{"compound": "tetragonal ZrNbCu2Si4", "space_group": "P4mm", "system": "Ta on the Zr site, 1 in 4", "method": "PBEsol", "DOS near EF (about ±0.4 eV) [states/eV per atom]": 0.211}
{"compound": "tetragonal Ba2Ag3ZnAl4", "space_group": "P-4m2", "method": "MS-PBEl", "DOS near EF (about ±0.4 eV) [states/eV per atom]": 0.607}
{"compound": "tetragonal YFe2GeP", "space_group": "I4mm", "system": "As on the P site, 1 in 5", "method": "HSEsol", "DOS near EF (about ±0.4 eV) [states/eV per atom]": 0.328}
{"compound": "tetragonal ZrIr2Pt", "space_group": "P4/mmm", "system": "neutral vacant Ir site, 32-atom cell", "method": "r²SCAN", "DOS near EF (about ±0.4 eV) [states/eV per atom]": 0.546}
{"compound": "tetragonal Mg9GaSn2", "space_group": "P4/mmm", "system": "Al on the Sn site, 1 in 8", "method": "PBEsol", "DOS near EF (about ±0.4 eV) [states/eV per atom]": 0.387}
{"compound": "fluorite PuO2", "method": "r2SCAN-L", "remark": "doubtful", "DOS near EF (about ±0.4 eV) [states/eV per atom]": 0.806, "spin polarization near EF [%]": 99.99}
{"compound": "monoclinic Ag5Cu3", "space_group": "Cm", "system": "neutral vacant Cu site (next to 8 Ag and 4 Cu), 32-atom cell", "method": "AM05", "DOS near EF (about ±0.4 eV) [states/eV per atom]": 0.285}
{"compound": "tetragonal Ta3W2", "space_group": "I4/mmm", "system": "Mo on the W site, 1 in 10", "method": "PBEsol", "DOS near EF (about ±0.4 eV) [states/eV per atom]": 0.894}